compound & space group & system & method & remark & result \\
\hline
initially bare Al(111), then modified (added Br: 4.8 per nm²) & - & recoil ejection of AlBr from the surface, kick along the outward normal to the group AlBr as a whole with ligands that it shared with its neighbours, which has 7 Al-Al and 1 Br-Al bonds to the surface and whose Al lies 3.38 Å below the highest atom, 0.83 nm² cell at 0 K, one trajectory after a recoil of 3.276 eV & r²SCAN molecular dynamics & - & magnetic moment enclosed by the atom-centred spheres of the AlBr at a simulation time of 23.26 fs 0.00 μ_B; magnetic moment enclosed by the atom-centred spheres of the AlBr at a simulation time of 46.64 fs 0.00 μ_B; magnetic moment enclosed by the atom-centred spheres of the AlBr at a simulation time of 73.91 fs 0.00 μ_B; magnetic moment enclosed by the atom-centred spheres of the AlBr at a simulation time of 101.18 fs 0.00 μ_B; magnetic moment enclosed by the atom-centred spheres of the AlBr at a simulation time of 140.14 fs 0.00 μ_B; magnetic moment enclosed by the atom-centred spheres of the AlBr at a simulation time of 186.89 fs 0.00 μ_B \\
A-lanthanum oxide & - & Sc incorporated on the La sublattice, charge -1, spin 1/2, about Cs symmetry, nucleus: Sc with 4 O at 2.00 to 2.02 Å, part of the defect, 3.52 Å from the atom with the most spin & PBEsol on HSE06 geometries & not checked against measurements; the cell is far too small for this state & C$_{Q}$(⁴⁵Sc) -31.3 MHz \\
beta-gallium oxide & C2/m, No. 12 & N incorporated on the O sublattice neighboring Cl incorporated on the O sublattice, charge +1, spin 1/2, on the O site with 3 Ga at a mean 1.91 Å and the O site with 3 Ga at a mean 1.87 Å, about C1 symmetry, nucleus: Ga with 4 O at 1.82 to 1.88 Å, 3.4 Å from the atom with the most spin & r²SCAN on HSE06 geometries & the isotropic part lacks core polarization; in a test radical the isotropic part was over 25% off the all-electron value & ⁶⁹Ga isotropic hyperfine coupling -8.83 MHz; Ga-69 dipolar hyperfine constant A$_{dip}$ (A∥ = A$_{iso}$ + 2A_dip) 0.42 MHz \\
SiO$_{2}$ on biaxially strained Si$_{0.75}$Ge$_{0.25}$(001) (in-plane lattice constant of Si) & - & Si dangling bond (backed by two Si and one Ge, a centre of the Pb family) with N in place of the Si near the interface, 0.9 Å from interface 1 on the Si$_{0.75}$Ge$_{0.25}$ side & HISS & one site in one model; not checked against measurements & passivation reaction energy (negative if exothermic) exchanging atoms with N2 molecules and Si (Fermi level at mid-gap of Si0.75Ge0.25) -1.51 eV \\
reaction Ir(MeCp)(cod)* → Ir(cyclo[C(CH2)CHCHCHCH])(cod)* + H* on Ir(211) precovered with 1.1 (MeCp) per nm² & - & 1.82 nm² cell, cod: 1,5-cyclooctadiene & rev-vdW-DF2 & this method missed its lab check on clean surfaces' barriers; it binds differently on the clean surface & change in transition-state energy from the clean surface, with both energies relative to the gas 0.50 eV \\
diamond cubic Si & Fd-3m & Al on Si's site next to Se on Si's site, in its lowest form at each charge & DD-r²SCAN & - & transition level ε(+1/0) measured from the VBM 0.82 eV; pressure coefficient of the energy separation from the VBM up to the (+1/0) level -3 meV/GPa; pressure coefficient of the energy separation from the (+1/0) level up to the CBM -14 meV/GPa \\
amorphous In-Zn-O with In:Zn = 1:2 & - & Zn atom (with a share of the trapped electrons; neighbours O at 1.96, 1.99 and 2.08 Å; nearest metal Zn at 2.44 Å; 1.65 Å from the defect) at an O vacancy (charge 0; the missing O was bonded to 3 Zn; nearest metals Zn at 1.5 Å, Zn at 1.7 Å, Zn at 1.7 Å, Zn at 2.9 Å and Zn at 3.2 Å) & HSE06 on r²SCAN geometries & such values missed their lab check; a learned potential made the glass & ⁶⁷Zn C_Q 17.3 MHz; EFG tensor asymmetry 0.88 \\
diamond-cubic Ge & Fd-3m & vacancy of Ge next to a vacancy of Ge, net spin 1 μB at charge -1 and 2 μB at charge -2 & HISS & the spin is unsure; such values missed their lab check & E(q = -1, R$_{eq}$ of q = -2) − E(q = -1, R$_{eq}$ of q = -1) 0.13 eV; Huang–Rhys factor in charge state -1, starting from the geometry of charge state -2 12; effective harmonic phonon energy of the q = -1 potential energy curve in the -1/-2 configuration coordinate diagram 11 meV; E(q = -2, R$_{eq}$ of q = -1) − E(q = -2, R$_{eq}$ of q = -2) 0.07 eV; Huang–Rhys factor in charge state -2, starting from the geometry of charge state -1 5.5; effective harmonic phonon energy of the q = -2 potential energy curve in the -1/-2 configuration coordinate diagram 13 meV \\